When tsumoite (bismuth monotelluride) is calculated with PBEsol, the B0 is 38 GPa.